DFT results

1. hexagonal Ca3 Ga3 Ge1 Pd2 (P-62m), (10-10) surface, thickness t = 6.3 Å: PBEsol surface energy 1.0 J m⁻²
2. cementite-type Cr3C, (010) surface, thickness t = 6.6 Å: r2SCAN (remark: doubtful) surface energy 2.6 J m⁻²
3. trigonal As1 Ga1 In1 N1 (P3m1), (11-20) surface, thickness t = 5.6 Å: WC (remark: doubtful: it includes the strain energy of another functional's geometry) surface energy 0.8 J m⁻²
4. tetragonal Co1 Ni4 Pt4 (I4/mmm), (100) surface, thickness t = 15.8 Å: MACE-MPA-0 (machine-learned potential) surface energy 2.1 J m⁻²
5. Co2Ag3Al3 (Cm), (010) surface, 5.7 Å film: PBEsol surface energy 1.5 J m⁻²
6. monoclinic I1 Na1 O4 (C2/c), (001) surface, thickness t = 11.7 Å: PBEsol+D3(BJ) (remark: doubtful: it includes the strain energy of another functional's geometry) surface energy 0.4 J m⁻²
7. double perovskite La2NiPtO6, (010) surface, thickness t = 5.7 Å: r²SCAN+rVV10 (remark: doubtful: it includes the strain energy of another functional's geometry) surface energy 1.6 J m⁻²
8. rhombohedral As1 In1 Se1 Zn1 (R3m), (11-20) surface, thickness t = 4.2 Å: HSE06 surface energy 0.3 J m⁻²
9. trigonal Ag1 Au1 In2 Ni1 (P3m1), (11-20) surface, thickness t = 8.8 Å: HISS (remark: doubtful: it includes the strain energy of another functional's geometry) surface energy 0.9 J m⁻²
10. tetragonal As1 Er1 P1 Pd1 (P4/nmm), (100) surface, thickness t = 3.9 Å: PBEsol+SOC surface energy 1.0 J m⁻²
11. PtNiCu3 (Imm2), (010) surface, 7.0 Å film: PBEsol surface energy 2.1 J m⁻²
12. PdNi2Sn4 (C2/m), (001) surface, 10.1 Å film: r²SCAN+rVV10 surface energy 1.3 J m⁻²
13. orthorhombic Ba1 Mg2 O3 (Immm), (100) surface, thickness t = 7.1 Å: HSE06 surface energy 1.2 J m⁻²
14. IrNiO4 (P2/c), (001) surface, 7.5 Å film: PBEsol (remark: doubtful) surface energy 1.3 J m⁻²
15. perovskite InCrO3, (001) surface, thickness t = 10.3 Å: HSE06 (remark: not the ground state) surface energy 1.6 J m⁻²
16. monoclinic Fe1 Mn2 (C2/m), (100) surface, thickness t = 13.0 Å: MACE-MPA-0 (machine-learned potential) surface energy 2.7 J m⁻²